We ran r2SCAN on NiMnBa2As2N in P1, No. 1 (↑↑↓) (remark: doubtful) and found that its E − E(FM start) is 114.2 meV per Mn atom.
We ran LDA on KLa2MnO5 (potassium lanthanum manganese oxide) in Immm, No. 71 (↑↑↓) (remark: doubtful) and found that its E − E(FM start) is 79.45 meV per Mn atom.